Calculated properties

NiSeS (P2_13), (001)-oriented surface, slab thickness = 8.5 Å
functional: HISS
remark: doubtful
calculated minimum direct energy gap: 0.993 eV

SrCaZn2Si2 (P-3m1), (11-20) surface, 10.5 Å film
functional: HSE06
calculated minimum direct energy gap: 0.452 eV

FrICl2 (R-3m), (10-10)-oriented surface, slab thickness = 10.9 Å
functional: HSE06
calculated minimum direct energy gap: 3.475 eV

In5GaAs2Sb4 (C2)
functional: HISS
calculated minimum direct energy gap: 0.377 eV
reciprocal of the direction-averaged inverse hole effective mass: 0.065 m₀

Al4PAsSb2 (Cm), (010)-oriented surface, slab thickness = 10.4 Å
functional: PBEsol
calculated minimum direct energy gap: 0.811 eV

rubidium aluminate (RbAlO2) (I-42d), (110)-oriented surface, slab thickness = 11.9 Å
functional: r2SCAN
calculated minimum direct energy gap: 3.586 eV

RbAgGaF6 (C2), (100)-oriented surface, slab thickness = 11.5 Å
functional: LDA
remark: doubtful: the gap is so narrow that the bands may be crossed or inverted
calculated minimum direct energy gap: 0.071 eV

ordered Cd0.75Zn0.25Te (Pmc2_1)
functional: r2SCAN
calculated minimum direct energy gap: 1.279 eV

MgCdZnSe3 (Imm2), (010) surface, 8.3 Å film
functional: HSE06
calculated minimum direct energy gap: 2.771 eV

IrSbTe (P2_13)
functional: r2SCAN
calculated minimum direct energy gap: 1.338 eV

SiS2 (Pna21), (010) surface, 11.6 Å film
functional: optB88-vdW
calculated minimum direct energy gap: 2.696 eV

PbO2 (Pnma), (001) surface, 14.1 Å film
functional: HSE06
remark: doubtful: the cells may differ in a second way, such as a distortion that only some of them made, so their differences needn't come from the stated change
calculated minimum direct energy gap: 1.127 eV

Ca2AuBi (Fm-3m), (110) surface, 5.3 Å film
functional: HSE06
calculated minimum direct energy gap: 0.757 eV

platinum disulfide (PtS2) (Pbca), nanosheet, 2 ML
functional: HSE06
calculated minimum direct energy gap: 2.781 eV

RbCl2F (Cm), (010)-oriented surface, slab thickness = 6.9 Å
functional: r2SCAN
calculated minimum direct energy gap: 2.954 eV

HfSSe (C2/c)
functional: HSE06+D3
calculated minimum direct energy gap: 1.578 eV
reciprocal of the direction-averaged inverse hole effective mass: 0.324 m₀

Ga2SSeTe (Cm), (010)-oriented surface, slab thickness = 3.9 Å
functional: GW (G₀W₀@r²SCAN)
calculated minimum direct energy gap: 4.422 eV

SrIn2I4 (C2/m), (100)-oriented surface, slab thickness = 12.2 Å
functional: HSE06
calculated minimum direct energy gap: 3.285 eV

ScTiTaO6 (P4_2nm), (100)-oriented surface, slab thickness = 7.1 Å
functional: HSE06
calculated minimum direct energy gap: 4.408 eV

FrScSe2 (P6_3/mmc)
functional: N12-SX
calculated minimum direct energy gap: 2.618 eV

Ba2SeTe (Pmmn), (010) surface, 10.2 Å film
functional: GW (G₀W₀@PBE)
calculated minimum direct energy gap: 3.146 eV

CuAlSe2 (P42/m), (101) surface, 12.5 Å film
functional: HSE06
calculated minimum direct energy gap: 3.521 eV
experimental value: bulk CuAlSe2 (I-42d): band gap = 2.6 eV

Ruddlesden-Popper strontium orthotitanate
functional: TPSS
calculated minimum direct energy gap: 2.283 eV

ordered Sn0.75Ge0.25Se (P2/c), (110)-oriented surface, slab thickness = 10.5 Å
functional: HSE06
calculated minimum direct energy gap: 0.911 eV